Calculated properties

According to LC-ωPBE-D3(BJ)/SMD//B3LYP-D4, the aqueous reaction H2O2 + Sc(OH)2(NHScCl2(H2O))(H2O) → ScCl2(OOH)(H2O) + Sc(OH)2(NH2)(H2O) (undissociated molecules at 1 mol/L in pure water, no explicit solvent) (remark: checked against only a few measurements) has a Gibbs energy of reaction at 25 °C of -53.2 kJ/mol.